First-principles data

Compound, Symmetry, System, Functional, Remark, Result
(10-10)-oriented hexagonal Ca-Pt-Sn compound CaPtSn surface, "P-62m, No. 189", 6.4 Å film, PET-OMat-S (machine-learned potential), -, surface energy 0.84 J/m²
(1 0 0)-oriented zircon-type VGdO4 surface, -, 10.8 Å film, GGA-PBEsol, -, electron affinity 4.52 eV
monoclinic Al3B5N5P3, "Cm, No. 8", "B_i^{×}, 32-atom cell, from the pure elements", r2SCAN+D3(BJ), -, formation energy 1.22 eV
monoclinic Sb2CrS6, "C2/m, No. 12", "2D slab, 1 layer", HSE, -, work function 5.55 eV
monoclinic Nb6TaC3N4, "Cm, No. 8", -, GGA-PBEsol, -, density of states within about 0.4 eV of the Fermi level 0.470 states/eV per atom
trigonal potassium tin fluoride K2SnF6, "P-3m1, No. 164", -, LDA, -, formation energy -2.96 eV per atom
orthorhombic ordered InSe0.5S0.5, "Pmn21, No. 31", "2D slab, 3 layers", rVV10, -, cleavage energy 0.32 J/m²
cubic cesium neptunium bromide Cs2NpBr6, "Fm-3m, No. 225", "K_Cs, 1 in 8", HLE17, "doubtful: the cells may be in different spin or electronic states, so their differences needn't come from the stated change", net spin moment of the cell 12 μB; largest spin moment on one atom 3.443 μB
(1 1 0)-oriented monoclinic titanium chromium carbide Ti2Cr2C3 surface, "C2/m, No. 12", 11.3 Å film, GGA-PBEsol, -, work function 3.04 eV
triclinic Rh-Pd compound Rh2Pd13, "P-1, No. 2", "Cu_Rh, 1 in 4", GGA-PBEsol, -, density of states within about 0.4 eV of the Fermi level 1.645 states/eV per atom
Rb2AcOsO6, Fm-3m, -, SevenNet-l3i5 (machine-learned potential), -, formation energy -1.85 eV per atom
scheelite-type VScO4, -, "Ru_Sc, 1 in 10", GGA-PBEsol, -, net spin moment of the cell 1 μB; largest spin moment on one atom 0.676 μB
iron niobium sulfide FeNb2S6, -, "Fe_Nb^{×} in a sheet, 27-atom cell", HSE, -, net spin moment of the cell 6.465 μB; largest spin moment on one atom 2.657 μB
(1 1 0)-oriented tetragonal Y-Pd-Al compound Y3Pd2Al surface, "P4/mmm, No. 123", 9.8 Å film, r²SCAN, -, mean distance to the nearest neighbour 2.909 Å; distance between the film's outermost nuclei 7.586 Å; shortest distance between two atoms 2.802 Å
rhombohedral lead cadmium selenide PbCdSe2, "R3m, No. 160", "Sb_Se (3-fold site), 1 in 14", rVV10, -, calculated widest gap near the Fermi level 0.395 eV; calculated gap between filled and empty levels 0.000 eV
orthorhombic Cs3H2F, "Immm, No. 71", -, r²SCAN, -, calculated band gap 3.15 eV
B2 ScZn, Pm-3m, "(110) surface, 9.3 Å film", SevenNet-l3i5 (machine-learned potential), -, surface energy 0.85 J/m²
triclinic V-W compound V6W, "P-1, No. 2", -, GGA-PBEsol, -, volume 13.4 Å³ per atom
(1 0 0)-oriented monoclinic scandium bismuth sulfide ScBiS3 surface, "P21/m, No. 11", 6.1 Å film, HSE, -, calculated band gap 2.23 eV
hexagonal Dy-Cu-Al compound DyCuAl, "P-62m, No. 189", -, GGA-PBEsol, -, density of states within about 0.2 eV of the Fermi level 2.868 states/eV per atom; spin polarisation near the Fermi level -78.57 %; largest spin moment on one atom 4.739 μB
monoclinic Cu2GeSe3, "Cm, No. 8", -, SG4, -, density of states within about 0.4 eV of the Fermi level 0.196 states/eV per atom
rutile NiF2, -, "Sb_Ni, 1 in 8", r²SCAN, doubtful, substitution energy 3.03 eV
Ir3Co4, P-1, "(001) surface, 11.6 Å film", GGA-PBEsol, -, work function 4.99 eV
(11-20)-oriented trigonal ordered Sr0.5Ca0.5Si2 surface, "P-3m1, No. 164", 3.9 Å film, r²SCAN, -, surface energy 0.83 J/m²